DFT results

Formula & Symmetry & Theory & Average distance from Ca to its 6 nearest neighbors [Å] & Average distance from Ba to its 6 nearest neighbors [Å] \\
\hline
BaSr3Ca2O6 & C2/m & DFT-r2SCAN & 2.504 & 2.672 \\